DFT results

MACE-MPA-0+D3(BJ) (machine-learned potential) predicts that ordered Sc0.4In0.2Al0.4N [R3m, no. 160] has a GH of 133.4 GPa, an E_Hill of 333.3 GPa, an elastic constant C11 of 416.8 GPa, an elastic constant C12 of 149.9 GPa, an elastic constant C13 of 101.8 GPa and an elastic constant C33 of 449.9 GPa.

PET-OMat-S (machine-learned potential) gives HfNbAl6 [C2/m, no. 12] a minimum optical phonon frequency ω_min at the Γ point (imaginary modes negative) of 127.0 cm^-1.